Within RPA@r2SCAN, NbAl3 in #25 is found to have a ΔHf of -0.26 eV atom⁻¹. When NbAl3 (I4/mmm) is measured, the formation enthalpy is -28.4 kcal/mol (298 K).
Within r2SCAN meta-GGA, cubic TiS2 in #227 is found to have a ΔHf of -1.50 eV atom⁻¹. Experiment gives TiS2 (A (low-temperature solid), P-3m1) a formation enthalpy of -407.1 kJ/mol (298 K).
Sr2ReCdO6 in #225 was studied in r2SCAN meta-GGA, where its ΔHf equals -2.26 eV atom⁻¹.
Lu3Se2S in #71 was studied in MS1 (remark: doubtful: it includes the strain energy of another functional's geometry), where its ΔHf equals -1.66 eV atom⁻¹.
Co2NiIrAl4 in Pmm2 was studied in MACE-MPA-0 (machine-learned potential), where its ΔHf equals -0.70 eV atom⁻¹.
Within optPBE-vdW, Pt3Al5 in C2/m is found to have a ΔHf of -0.66 eV atom⁻¹.
Within DFT (PBEsol), MnCo2Pt5Ni2 in P2/m is found to have a ΔHf of -0.12 eV atom⁻¹.
Within vdW-DF-cx, VSe5 in #63 (spins ferromagnetic) (remark: doubtful: it includes the strain energy of another functional's geometry) is found to have a ΔHf of -0.31 eV atom⁻¹.
Ti6Ga2P in #189 was studied in r2SCAN meta-GGA, where its ΔHf equals -0.72 eV atom⁻¹.
FePt2 in I41/amd was studied in OFR2 (remark: not the ground state; doubtful: it includes the strain energy of another functional's geometry), where its ΔHf equals -0.17 eV atom⁻¹.
Cd3HfRh8 in #156 was studied in AM05, where its ΔHf equals -0.18 eV atom⁻¹.
Within r2SCAN meta-GGA, Co2NiPtAl4 in #25 (remark: doubtful) is found to have a ΔHf of -0.69 eV atom⁻¹.
Within MACE-MPA-0 (machine-learned potential), Ca2HfNb3Ir4 in C222 is found to have a ΔHf of -0.55 eV atom⁻¹.
Mn3Pt4In in #139 was studied in MACE-MPA-0 (machine-learned potential) (remark: not the ground state), where its ΔHf equals -0.42 eV atom⁻¹.
Within WC, Ba3SiS in #74 (remark: doubtful: it includes the strain energy of another functional's geometry) is found to have a ΔHf of -0.95 eV atom⁻¹.
HfZr2O6 in P-3m1 was studied in r2SCAN meta-GGA, where its ΔHf equals -3.78 eV atom⁻¹.
Ni6ZnSn in #187 was studied in MACE-MPA-0 (machine-learned potential), where its ΔHf equals -0.14 eV atom⁻¹.
Within PET-OMat-S (machine-learned potential), Pd3Se4 in Fd-3m is found to have a ΔHf of -0.30 eV atom⁻¹.
Within rev-vdW-DF2, TiSnNbS6 in #163 is found to have a ΔHf of -0.99 eV atom⁻¹.
Within PET-OMat-S (machine-learned potential), Ca4Ir4Ga2SiGe in I4mm is found to have a ΔHf of -0.67 eV atom⁻¹.
GaBiC in #166 was studied in rev-vdW-DF2, where its ΔHf equals 0.71 eV atom⁻¹.
Within r2SCAN+rVV10, Mn2Zn5Ga in Pbam is found to have a ΔHf of -0.14 eV atom⁻¹.
Ta2HfSiC4 in P3m1 was studied in r2SCAN+rVV10 (remark: doubtful: it includes the strain energy of another functional's geometry), where its ΔHf equals -0.16 eV atom⁻¹.
Pd5SnGe in #123 was studied in DFT (PBEsol), where its ΔHf equals -0.55 eV atom⁻¹.